DFT results

trigonal Hf2ZrS4Se2 (space group P-3m1), Zr_i^× defect, 36-atom cell by r2SCAN+D3(BJ) → greatest distance moved by any host atom 0.133 Å